First-principles data

Calculations on Na2GeBr3Cl (Amm2, #38) with HSE yield a mean distance from Cl to its 4 nearest neighbours of 2.776 Å.